Simulation summary

crystal & case & method & remark & initial-state Si 2p binding-energy shift caused by the defect (one atom 4.0 Å from the defect's centre, the higher in value of 2 sorts there) [eV] & initial-state O 1s binding-energy shift caused by the defect (one atom 4.1 Å from the defect's centre) [eV] & initial-state O 1s binding-energy shift caused by the defect (mean over 2 atoms 4.6 Å from the defect's centre) [eV] & initial-state O 1s binding-energy shift caused by the defect (one atom 4.7 Å from the defect's centre) [eV] & initial-state O 1s binding-energy shift caused by the defect (one atom 4.9 Å from the defect's centre) [eV] \\
\hline
Si(001)–SiO$_2$ interface & Si dangling bond (backed by three O) with added SH (charge 0; 3.3 Å into the amorphous SiO2 from the interface; nearest its centre are S at 0.8 Å, H at 1.2 Å and Si at 1.5 Å) in a stack & PBEsol on HSE06 geometries & atoms' shifts narrowly missed their lab check; one small model of the interface & 0.11 & 0.05 & 0.07 & 0.06 & 0.06 \\